Q: What does r2SCAN give for La2HfN3 (space group C2/m)?
A: The density ρ is 8.82 g/cc, the energy relative to competing phases is 43 meV per atom, the cohesive energy is 6.42 eV/atom and the Fermi-level density of states is 0.22 per eV per atom.

Q: What does r2SCAN give for a (0 1 0)-oriented Co3NiSi4 surface (space group Pm)?
A: The E_vac − EF is 4.6 eV.

Task: estimate the r2SCAN result for Cu as a dilute alloying solute in Ti2V4C5 (space group P3_112).
Answer: ΔH_sol(Cu) 3.34 eV, copper solution energy E_sol at saturation 3.34 eV, V(cell with one Cu solute) − V(pristine cell) 2.0 Å^3 and heat of solution at saturation minus that from the element 0.00 eV

Q: What does a learned potential (on structures that it relaxed and DFT didn't) give for brannerite-type MgV2O6 (ion: O, by: vacancy, directions: 1)?
A: The Em(V_O) along the lowest-barrier path (MLIP) is 1.02 eV.

Q: What does r2SCAN give for a (3 3 1)-oriented antifluorite Li2S surface (space group Fm-3m)?
A: The surface formation energy is 0.5 J/m2.

Q: What does r2SCAN give for the (001) surface of La5Tl3 (space group P4/ncc)?
A: The CH4 adsorption energy ΔE_ads in the molecular state from r2SCAN is -0.18 eV.

Q: What does r2SCAN give for AgSb2O6 (space group Imma)?
A: The density ρ is 5.55 g/cc, the energy relative to competing phases is 124 meV per atom and the cohesive energy is 3.86 eV/atom.

Task: estimate the r2SCAN+rVV10 result for a (1 1 0)-oriented NaGaSe2 surface (space group I-42d).
Answer: surface formation energy 0.5 J/m2

Q: What does HSE06 give for AgCu2NbTe4 (space group P-42m)?
A: The calculated band gap is 1.5 eV.

Task: estimate the HSE06 result for ScOI (space group P2_1/c).
Answer: net magnetic moment μ 0.0 Bohr magnetons per atom

Q: What does r2SCAN+rVV10 give for Ag3ScSb2S6 (space group R3)?
A: The E_form is -0.6 eV/atom.

Task: estimate the HSE06 result for BaAgCuSe2 (space group Pnma).
Answer: calculated lowest direct bandgap 1.14 eV and calculated Eg^SOC 1.09 eV

Q: What does r2SCAN give for a (0 1 -1)-oriented Y8AgIn7O24 surface (space group P-1)?
A: The surface formation energy is 1.2 J/m2.

Q: What does r2SCAN give for the (011) surface of Y11AgNb3ReO28 (space group P1)?
A: The surface formation energy is 0.9 J/m2.

Task: estimate the r2SCAN result for the (110) surface of Be2BPN4 (space group Pc).
Answer: surface formation energy 2.1 J/m2

Q: What does r2SCAN+rVV10 give for CsTa8Si8N20 (space group P-6m2)?
A: The calculated band gap is 0.0 eV.